First-principles data

According to r2SCAN+rVV10 + spin-orbit coupling, interstitial N inside the layer in free-standing monolayer 1T-SnSe2 (remark: the same atoms are lower as another defect; such values missed their lab check) has a (+2/+1) thermodynamic transition level above the valence band edge of -0.44 eV, a (+2/+1) thermodynamic transition level below the conduction band edge of 1.52 eV, a charge-state transition energy E(+2/+1) on the absolute vacuum scale of -6.74 eV, a (+1/0) thermodynamic transition level above the valence band edge of -0.02 eV, a (+1/0) thermodynamic transition level below the conduction band edge of 1.10 eV and a charge-state transition energy E(+1/0) on the absolute vacuum scale of -6.32 eV. At the r2SCAN meta-GGA level, Y on Si's site in 4H-SiC (P63mc) (in its lowest form at each charge) (remark: not checked against measurements) shows a (0/-1) thermodynamic transition level above the valence band edge of 0.52 eV, a pressure coefficient of the (0/-1) transition level relative to the valence band maximum of 5 meV/GPa and a pressure dependence of the (0/-1) level depth below E$_{C}$, d(E$_{C}$ − E$_{T}$)/dP of -3 meV/GPa. According to r2SCAN meta-GGA, the complex formed by a C substitutional on N and the H interstitial in wurtzite AlN (P6$_{3}$mc) (in its lowest form at each charge) (remark: not checked against measurements) has a (+1/0) thermodynamic transition level above the valence band edge of 0.09 eV, a pressure coefficient of the (+1/0) transition level relative to the valence band maximum of -5 meV/GPa and a pressure dependence of the (+1/0) level depth below E$_{C}$, d(E$_{C}$ − E$_{T}$)/dP of 47 meV/GPa. According to DD-RSH-CAM, interstitial Pt in wurtzite GaN (P63mc) (remark: a lower state may be missing; spin-orbit coupling matters here, and is left out; less sure for a partly filled d or f shell; this method missed its lab check) has a (+4/+2) thermodynamic transition level above the valence band edge of 0.48 eV, a (+4/+2) thermodynamic transition level below the conduction band edge of 3.16 eV, a (+2/+1) thermodynamic transition level above the valence band edge of 0.92 eV, a (+2/+1) thermodynamic transition level below the conduction band edge of 2.71 eV, a (+1/0) thermodynamic transition level above the valence band edge of 1.68 eV and a (+1/0) thermodynamic transition level below the conduction band edge of 1.96 eV. At the HSE06 hybrid DFT level, the nitrogen-on-oxygen substitutional defect in InGaZnO$_{4}$ (amorphous, low density, 4.75 g/cm³) (at an O site originally bonded to Ga at 1.82 Å, In at 2.15 Å, In at 2.16 Å) (remark: a learned potential made the glass; not checked against measurements, and a related check on crystals missed; one site in one model) shows a (+1/-1) thermodynamic transition level above the valence band edge of 1.37 eV. At the HISS level, Ge on Si's site next to a vacancy of N in beta-Si3N4 (P63/m) (on the N site with 3 Si neighbours at a mean 1.73 Å, net spin 0 μB at charge +3 and 1 μB at charge +2) (remark: one charge is never the lowest (negative U); this method missed its lab check) shows a (+3/+2) thermodynamic transition level above the valence band edge of 1.08 eV and a (+3/+2) thermodynamic transition level below the conduction band edge of 5.54 eV. According to DD-RSH-CAM, the W interstitial in trigonal Te (P3$_{1}$21) (remark: an unsure finite-size correction; a lower state may be missing; spin-orbit coupling matters here, and is left out; less sure for a partly filled d or f shell; a charge may not be stable; this method missed its lab check) has a (+3/+1) thermodynamic transition level above the valence band edge of 0.03 eV and a (+3/+1) thermodynamic transition level below the conduction band edge of 0.41 eV. At the r2SCAN meta-GGA level, O_i defect in amorphous In-Ga-Zn oxide, cation ratio In:Ga:Zn = 1:4:1 (at a site where it rests at charge 0 as a peroxide ion, with O bonded to Ga at 1.89 Å, In at 2.11 Å, and O bonded to Ga at 1.94 Å, Zn at 2.10 Å) (remark: a learned potential made the glass; not checked against measurements, and a related check on crystals missed; one site in one model) shows a (0/-2) thermodynamic transition level above the valence band edge of 0.66 eV. According to r2SCAN+rVV10, an N atom at an interstitial site inside a suspended 2H-MoS$_{2}$ monolayer (remark: the same atoms are lower as another defect; such values missed their lab check) has a (+1/0) thermodynamic transition level above the valence band edge of 0.03 eV, a (+1/0) thermodynamic transition level below the conduction band edge of 1.74 eV, a charge-state transition energy E(+1/0) on the absolute vacuum scale of -6.13 eV, a (0/-1) thermodynamic transition level above the valence band edge of 1.40 eV, a (0/-1) thermodynamic transition level below the conduction band edge of 0.36 eV and a charge-state transition energy E(0/-1) on the absolute vacuum scale of -4.76 eV. At the HSE06 hybrid DFT level, a C substitutional on Zr in HfO$_{4}$Zr (P-1) (an ordered alloy) (remark: a charge may not be stable; the host's gap may be too narrow) shows a (0/-1) thermodynamic transition level above the valence band edge of 4.69 eV, a (0/-1) thermodynamic transition level below the conduction band edge of 0.76 eV, a (-1/-2) thermodynamic transition level above the valence band edge of 4.70 eV and a (-1/-2) thermodynamic transition level below the conduction band edge of 0.75 eV. According to DD-RSH-CAM, interstitial C in monoclinic HfO2 (P21/c) (remark: a lower state may be missing; a charge may not be stable; this method missed its lab check) has a (+2/+1) thermodynamic transition level above the valence band edge of 4.36 eV, a (+2/+1) thermodynamic transition level below the conduction band edge of 2.42 eV, a (+1/0) thermodynamic transition level above the valence band edge of 4.49 eV and a (+1/0) thermodynamic transition level below the conduction band edge of 2.30 eV. According to r2SCAN meta-GGA, Cr on Si's site in diamond cubic Si (Fd-3m) (in its lowest form at each charge) (remark: one charge would lose its carrier to a band) has a (0/-1) thermodynamic transition level above the valence band edge of 0.79 eV, a pressure coefficient of the (0/-1) transition level relative to the valence band maximum of -2 meV/GPa and a pressure dependence of the (0/-1) level depth below E$_{C}$, d(E$_{C}$ − E$_{T}$)/dP of -16 meV/GPa. According to HSE06 + a hydrogenic model with r2SCAN's band mass, S on N's site in Ta3N5 (Cmcm) (on the 8f site with 3 Ta neighbours at a mean 2.01 Å) (remark: this method missed its lab check) has a (+1/0) thermodynamic transition level above the valence band edge of 2.27 eV and a (+1/0) thermodynamic transition level below the conduction band edge of 0.00 eV. At the DD-RSH-CAM level, the Au interstitial in rutile O$_{2}$Ti (remark: a lower state may be missing; spin-orbit coupling matters here, and is left out; less sure for a partly filled d or f shell; an unsure finite-size correction; this method missed its lab check) shows a (+5/+3) thermodynamic transition level above the valence band edge of 1.57 eV and a (+5/+3) thermodynamic transition level below the conduction band edge of 2.50 eV. According to G0W0 from r2SCAN + r2SCAN relaxation energies, the Al interstitial in ferroelectric orthorhombic O$_{2}$Zr (remark: a lower state may be missing; a charge may not be stable; the host's gap may be too narrow; the carriers probably lie mostly on the host's atoms; not converged with the cell's size; not checked against measurements) has a (+1/0) thermodynamic transition level above the valence band edge of 4.94 eV and a (0/-1) thermodynamic transition level above the valence band edge of 4.75 eV. At the HSE06 hybrid DFT level, Ni on Si's site in zinc-blende SiGe (F-43m) (an ordered alloy, net spin 2 μB at charge 0 and 1 μB at charge -1) (remark: the same atoms are lower as another defect; the spin is unsure) shows a (0/-1) thermodynamic transition level above the valence band edge of 0.36 eV and a (0/-1) thermodynamic transition level below the conduction band edge of 0.73 eV.